Mg5Tl2 (Ibam): calculated and measured properties

### Debye temperature
| source | value | notes |
|---|---|---|
| r2SCAN | 221 K | calculated |
| experiment | 125 K | orthorhombic, resistivity |

### Density
| source | value | notes |
|---|---|---|
| r2SCAN | 5.48 g/cm³ | calculated |
| experiment | 5.43 g/cm³ | Mg5Ga2 type, powder, X-ray density |